Computed values

Crystal; Space group; Theory; Result
BaNb8O14; Pbam; HSE; "calculated direct gap Eg^dir 0.86 eV; calculated band gap with SOC 0.86 eV"
Rb2Hg3Se4; Ibam; HSE; "calculated direct gap Eg^dir 2.20 eV; calculated band gap with SOC 2.08 eV; calculated Eg^dir (with SOC) 2.12 eV"